Task: estimate the r2SCAN with semicore states result for an O atom (bonded to 3 In and 1 Zn at 1.96 to 2.28 Å) in amorphous InGaZnO4 of low density (5.53 g/cm³) (defect-free, quenched sample 2) (remark: such values missed their lab check; a learned potential made the glass).
Answer: C_Q (e²qQ/h) of ¹⁷O 2.65 MHz